Mg₂Cu₂SbAs (Pm); r²SCAN; volume 18.3 Å³/atom
MgNiPd2 (P4/mmm); r²SCAN; largest spin moment within a sphere 0.85 μB
potassium sodium ruthenium chloride (KNaRuCl₆) (P-31c); HSE06; calculated least direct gap 1.88 eV
RhPt₉Ga₂ intermetallic (P4/mmm); r²SCAN; mean Bader basin volume (Rh) 13.5 Å³; mean Bader basin volume (Pt) 16.2 Å³; mean Bader basin volume (Ga) 10.2 Å³
C₁₄H₃₂N₆ (P-1); r²SCAN+rVV10; electron mass (at 10° from b) 0.89 m_e; electron mass (at 9° from the normal to the bc plane) 2.2 m_e; electron mass (at 6° from the normal to the ab plane) 4.3 m_e
Sr₄Zn₃ intermetallic (R-3m); r²SCAN; unscreened plasma energy of free electrons 2.51 eV; least unscreened plasma energy over polarisations 2.32 eV; lowest plasmon 9.27 eV; plasmonic quality −ε1/ε2 at 633 nm 0.81; sunlight absorbed by an opaque piece 34 %; daylight through a 10 nm film 47 %
lanthanum rhodium silver silicide (La₃Rh₂Ag₂Si₄) (Immm); r²SCAN; elastic constant (C11) 148 GPa; elastic constant (C12) 72.6 GPa; elastic constant (C13) 80.1 GPa; elastic constant (C22) 191 GPa; elastic constant (C23) 75.7 GPa; elastic constant (C33) 167 GPa
WP₂ (tungsten diphosphide) (C2/m); r²SCAN; elastic constant (C11) 444 GPa; elastic constant (C12) 66.9 GPa; elastic constant (C13) 136 GPa; elastic constant (C22) 325 GPa; elastic constant (C23) 120 GPa; elastic constant (C33) 406 GPa
Cs₂TlGeCl₅ (Cmc2₁); r²SCAN+rVV10; energy of formation -1.64 eV/atom
Bi₂O₂(SO₄) (C2/c); r²SCAN shifted to the HSE06 gap + SOC; refractive index at 589 nm (perpendicular to the bc plane) 2.23; refractive index at 589 nm (along b) 2.34; refractive index at 589 nm (along c) 2.35
Mg5TiPt6 (Immm); r²SCAN; width of hyperbolic range 0.00 eV; mean interband ε2 from 800 to 2500 nm 42
La₂PtAl₃ intermetallic (P6₃/mmc); r²SCAN; reflectance (450 nm) 58 %; reflectance (550 nm) 59 %; reflectance (633 nm) 56 %; reflectance (650 nm) 56 %
scandium bismuth antimonide (Sc₃BiSb₂) (Immm); r²SCAN+rVV10; unscreened plasma energy of free electrons 2.66 eV; lowest plasmon 15.58 eV; sunlight absorbed by an opaque piece 55 %; daylight through a 10 nm film 27 %; width of hyperbolic range 0.00 eV; mean interband ε2 from 800 to 2500 nm 12
Zr₄PdZn intermetallic (P4/mmm); r²SCAN; states at the Fermi level per eV per atom of its element (Zr 4d) 0.70; states at the Fermi level per eV per atom of its element (Pd 4d) 0.20; states at the Fermi level per eV per atom of its element (Zn 3d) 0.012
Ti3MoZn (Cmcm); r²SCAN; electrons per atom (filled shells, Ti 3d) 2.9; band centre from the Fermi level (filled shells, Ti 3d) -1.23 eV; electrons per atom (filled shells, Mo 4d) 5.8; band centre from the Fermi level (filled shells, Mo 4d) -1.58 eV; electrons per atom (filled shells, Zn 3d) 9.9; band centre from the Fermi level (filled shells, Zn 3d) -7.15 eV
Hf6Fe5Rh (Immm); r²SCAN; mean Bader basin volume (Hf) 13.9 Å³; mean Bader basin volume (Fe) 17.0 Å³; mean Bader basin volume (Rh) 21.4 Å³
barium iron scandium oxide (Ba₂FeScO₅) (Cmc2₁); r²SCAN+U; energy of formation -2.88 eV/atom
potassium sodium iodide (KNa₅I₆) (C2/m); r²SCAN+rVV10; field gradient Vzz (K) 0.157 ×10²¹ V/m²; field gradient's asymmetry (K) 0.56; quadrupole coupling size (K) 0.229 MHz; highest NQR line (K) 0.120 MHz
Zr2Ir5Al (Pbam); r²SCAN; resistivity times mean free path along worst axis 28.0 ×10⁻¹⁶ Ω m²
P₄ON₆ (Pc); HSE06; calculated band gap 5.89 eV
C₁₂H₂₁ClN₂O (P-1); r²SCAN+rVV10; mean Bader basin volume (C) 9.4 Å³; mean Bader basin volume (H) 5.7 Å³; mean Bader basin volume (O) 19.7 Å³; mean Bader basin volume (N) 10.8 Å³; mean Bader basin volume (Cl) 34.5 Å³
Sr₆N₃Cl₂F (P-3m1); r²SCAN shifted to the HSE06 gap; refractive index at long wavelengths 2.05; electronic permittivity 4.21; refractive index at 589 nm 2.17; birefringence at long wavelengths 0.013; birefringence at 589 nm 0.008; Abbe number 10
zirconium tin telluride (Zr₆SnTe) (Pm-3); r²SCAN; plasma frequency 3.63 eV; rms Fermi velocity 3.18 ×10⁵ m/s; resistivity times mean free path 12.8 ×10⁻¹⁶ Ω m²
BaSr2Te3 (P-3m1); r²SCAN + SOC; valence spin splitting 0.00 meV; valence spin splitting coefficient α 0.00 eV Å; conduction spin splitting 0.00 meV; conduction spin splitting coefficient α 0.00 eV Å
Pd₃CuGa intermetallic (Cmcm); r²SCAN; interband ε2 (3 eV) 9.5; interband ε2 (5 eV) 5.6
nickel platinum oxide (NiPtO₂) (R-3m); r²SCAN+U; quadrupole coupling size (O) 3.21 MHz; highest NQR line (O) 0.964 MHz
Ba₅Au₂Zn intermetallic (I4/mcm); r²SCAN; bulk modulus 20 GPa
hafnium iron silicide (Hf₂Fe₃Si) (P6₃/mmc); r²SCAN; magnetisation 0.61 T; spin polarisation at Fermi level 15 %
thallium silver vanadium bromide (Tl₂AgVBr₆) (P-1); HSE06; sizes of the largest moments within atomic spheres (V) 1.84 μB
C₁₆H₂₂CuN₄O₁₀ (P-1); r²SCAN+rVV10; net moment 0.02 μB/atom
Ba₃Mg₄In₄ intermetallic (Immm); r²SCAN; states at the Fermi level per eV per atom of its element (Ba 5d) 0.53; states at the Fermi level per eV per atom of its element (In 5s) 0.018; states at the Fermi level per eV per atom of its element (In 5p) 0.85
silver ruthenium fluoride (Ag₃RuF₆) (P2₁/c); r²SCAN; energy of formation -1.46 eV/atom